compound	symmetry	system	method	remark	result
Ru₄IrRh₃Co₆	Pm, No. 6	-	DFT (PBEsol)	-	net spin moment 0.8 μB per atom
wolframite-type indium vanadate	-	H substituting for O (4-fold site), 1 in every 32 substituted	HSE06 hybrid DFT	-	mean dopant-site bond length (CN = 4) 2.151 Å
Ru₆Ta₃Mo₃Ni₄	Fmm2, No. 42	-	r2SCAN meta-GGA	-	mean atomic volume 14 Å^3/atom
Ta5Ru	C2/m	(110) surface, 9.2 Å film	optB86b-vdW	doubtful: it includes the strain energy of another functional's geometry	specific surface energy 3.2 J/m2